First-principles data

Si/Ti-terminated (131) surface of C54-type TiSi2 containing one Al-on-Ti point defect 2.8 Å deep, lattice constants ordered a < b < c
functional: rev-vdW-DF2
signed vertical distance of Al above the clean slab's top atoms: -2.83 Å
Al offset from the lattice site: 0.03 Å
Al–Si NN distance: 2.60 Å
Al–Ti NN distance: 3.06 Å
net Bader charge of Al: 1.49 e
maximum host-atom displacement: 0.34 Å

one Al atom filling a monovacancy 1.8 Å beneath the Rh(100) surface
functional: rev-vdW-DF2
signed vertical distance of Al above the clean slab's top atoms: -1.84 Å
Al offset from the lattice site: 0.01 Å
Al–Rh NN distance: 2.62 Å
net Bader charge of Al: 2.01 e
maximum host-atom displacement: 0.03 Å